First-principles data

GaLa2Si5 in Amm2, No. 38
functional: optB88-vdW
DOS within ~0.4 eV of EF: 0.421 states/eV per atom